Computed values

Within PBEsol, ordered Si0.5Ge0.5 [I-4m2, tetragonal] is found to have a lattice constant a of 4.960 Å, a lattice constant c of 2.705 Å, a density of 5.027 g/cm³ and a mean distance to the nearest neighbour of 2.571 Å.